Simulation summary

r²SCAN predicts that HoNiSb in F-43m has a Ho-projected mean phonon frequency of 119 1/cm, a Ni-projected mean phonon frequency of 162 1/cm and a Sb-projected mean phonon frequency of 140 1/cm. r2SCAN+U predicts that Na2MnCl4 in #55 has a minimum manganese–chlorine bond distance d_min of 2.50 Å and a minimum sodium–chlorine bond distance d_min of 2.79 Å.